First-principles data

We ran r²SCAN molecular dynamics on the recoil ejection of H3O from the surface of bare m-HfO2(-111) surface with HBr added (10.7 per nm²) (6.125 eV recoil of H3O as a whole along the outward surface normal, no covalent bonds to the surface, O 1.57 Å below the highest atom, 1.31 nm² cell, 0 K, single trajectory) and found that its force pulling the H3O back (at 50.57 fs) is 0.73 eV/Å, its force pulling the H3O back (at 58.52 fs) is 0.63 eV/Å, its force pulling the H3O back (at 68.17 fs) is 0.60 eV/Å and its force pulling the H3O back (at 76.78 fs) is 0.54 eV/Å.